First-principles data

transition-state theory on r2SCAN+rVV10 run on TiN(111) with the next layer's N sites all occupied by O, H on one in three O, and the product of WF6 reacting at O-H* to give O-WF5* and HF, H2 adsorbed, 0.93 nm² cell, gas at 10 Pa (remark: not checked against measurements) finished: log10(θ) at adsorption-desorption equilibrium for the intact molecule, 250 °C, reactions ignored = -7.0
transition-state theory on r2SCAN+rVV10 run on clean Mo(110), reaction [O]* + MoF6 → F* + [O]MoF5* at a full inhibitor layer of acetic acid (bound by AcOH → C2H3O* + O* + ½ H2; 3.9 per nm²), 1.54 nm² cell, gas at 10 Pa (remark: not checked against measurements; the adsorbed precursor is ionized, so this holds only at about one per cell; with estimated vibrations) finished: log10 of the site-normalised forward rate (s⁻¹) at 400 °C, reverse step neglected = 4.1
r2SCAN+rVV10 run on clean Cu(111), reaction HfCp2Me2 → HfC11H13* + CH3* (HfCp2Me2 = bis(cyclopentadienyl)dimethylhafnium) at a full inhibitor layer of acetic acid (bound by AcOH → C2H3O2* + ½ H2; 6.7 per nm²), less one molecule per cell,, 1.48 nm² cell (remark: an unconfirmed saddle; the inhibitors move aside, over an unknown barrier) finished: transition-state Bader charge of the reacting Hf atom = 2.18 e, transition-state Bader charge of the reacting C atom = -0.47 e
rev-vdW-DF2//r2SCAN+rVV10 run on clean W(110), reaction [C4H9S]* + SiH3(NiPr2) → NiPr2* + [C4H9S]SiH3 (SiH3(NiPr2) = (diisopropylamino)silane) at a full inhibitor layer of butanethiol (bound by BuSH → C4H9S* + ½ H2; 6.1 per nm²), 1.48 nm² cell (remark: not checked against measurements; from a constrained structure, not a true saddle) finished: energy of the transition state with respect to the separated reactants = 7.58 eV, reaction barrier from the adsorbed state = 7.93 eV
transition-state theory on HSE06-D3(BJ)//r2SCAN+rVV10 run on amorphous Al2O3 with 7.2 OH per nm², H2O adsorbed on a full inhibitor layer of acetylacetone (enol) (bound by Hacac + OH* → C5H7O2* + H2O; 3.6 per nm²), 1.11 nm² cell, gas at 10 Pa (remark: r2SCAN+rVV10 missed its lab check on layers' densities and losses; one patch of a glass that a learned potential made; the slab has a lower form) finished: log10(θ) at adsorption-desorption equilibrium for the intact molecule, 250 °C, reactions ignored = -4.9
r2SCAN+rVV10 run on Si(100)-(2×1) with one Si–OH and one Si–H per dimer and all Si–OH sites along the same edge of the row, reaction O-H* + MoCl5 → O-MoCl4* + HCl, 1.18 nm² cell (remark: not checked against measurements; other bonds change too) finished: energy of the adsorbed products relative to the separated reactants = -1.07 eV, reaction energy from the separated reactants to the separated products = -0.75 eV, byproduct desorption energy, E_des = 0.33 eV
transition-state theory on optB88-vdW//r2SCAN+rVV10 (no better than guessing on published processes) run on (2×1)-reconstructed Ge(100) with each dimer atom capped by a single H compared with amorphous SiO2 bearing 4.1 OH/nm², initial uptake of MoOCl4 with no inhibitor, precursor at 10 Pa (remark: r2SCAN+rVV10 missed its lab check on sticking probabilities; first steps on ideal surfaces, not a film's selectivity; one patch of a glass that a learned potential made; the limits are for a further step that takes 1 s or no time; the slab has a lower form; this approach missed its lab check on selectivity; uptake on H-terminated Ge may be too low) finished: lower limit of the log10 uptake rate ratio (H-terminated Ge/SiO2) at 250 °C = -2.6, lower limit of the log10 uptake rate ratio (H-terminated Ge/SiO2) at 400 °C = -1.8, lower limit of the log10 uptake rate ratio (H-terminated Ge/SiO2) at 550 °C = -1.3, upper bound on log10 of the ratio of the uptake rate on H-terminated Ge to that on SiO2 at 250 °C = -0.8, upper bound on log10 of the ratio of the uptake rate on H-terminated Ge to that on SiO2 at 400 °C = -0.5, upper bound on log10 of the ratio of the uptake rate on H-terminated Ge to that on SiO2 at 550 °C = -0.3
transition-state theory on ωB97M-V//r2SCAN+rVV10 run on clean a-HfO2 surface, reaction [C6H7N]* + HfCl4 → [C6H7N]·HfCl4* at a full inhibitor layer of aniline (bound by aniline → C6H6N* + H*; 1.7 per nm²), 1.19 nm² cell, gas at 10 Pa (remark: not checked against measurements; an unconfirmed saddle; one patch of a glass that a learned potential made; with estimated vibrations) finished: Arrhenius activation energy of the surface reaction starting from the adsorbed state at 250 °C = 1.81 eV, common logarithm of the forward reaction rate coefficient (per second, from the adsorbed state) at 250 °C = -4.4, log10 of the rate constant of the reverse reaction in s⁻¹ at 250 °C = 4.0, log10 of the site-normalised forward rate (s⁻¹) at 250 °C, reverse step neglected = -4.4
rev-vdW-DF2//r2SCAN+rVV10 run on bare Co(0001), reaction Ru(EtCp)2 → C14H17Ru* + H* (by C-H scission; Ru(EtCp)2 = bis(ethylcyclopentadienyl)ruthenium) at a full inhibitor layer of butylphosphonic acid (bound by BuPO3H2 → PC4H10O3* + ½ H2; 5.4 per nm²), less one molecule per cell,, 1.47 nm² cell (remark: not checked against measurements) finished: energy of the transition state with respect to the separated reactants = 1.77 eV, reaction barrier from the adsorbed state = 2.45 eV, change in transition-state energy due to the inhibitor (inhibited − uninhibited, most favorable site on each) = 2.15 eV, energy of the adsorbed products relative to the separated reactants = 1.46 eV
optB88-vdW//r2SCAN+rVV10 run on bare cubic TaN(100), distorted, ethanol adsorbed, 1.54 nm² cell (remark: not checked against measurements; a structure isn't fully relaxed; its electronic state is in doubt; the ideal slab's distortion is peculiar to this cell) finished: E_ads of the molecule (negative = bound) = -1.18 eV
r2SCAN+rVV10 run on clean Pt(111), H2O adsorbed on a full inhibitor layer of butanal (bound by butanal → C4H7O* + ½ H2; 5.4 per nm²), 1.67 nm² cell finished: d_min(H_molecule–O_surface) = 1.84 angstrom, q_Bader of the adsorbed molecule = -0.01 e
transition-state theory on rev-vdW-DF2//r2SCAN+rVV10 run on OH-covered Cu2O(100) (5.6 bridging OH per nm²), a model for native Cu oxide, reaction butanal → butanal* (bound by its C and its O, with one of the surface's OH pulled off it and onto the C), 1.43 nm² cell, gas at 10 Pa (remark: this method missed its lab check on sticking probabilities; the product can fall back, so it assumes a further step that takes 1 s) finished: log10(r_net / s⁻¹) per site at 150 °C, competing reactions neglected = -7.3, log10(r_net / s⁻¹) per site at 250 °C, competing reactions neglected = -8.7, log10(r_net / s⁻¹) per site at 350 °C, competing reactions neglected = -9.6, log10(r_net / s⁻¹) per site at 450 °C, competing reactions neglected = -10.3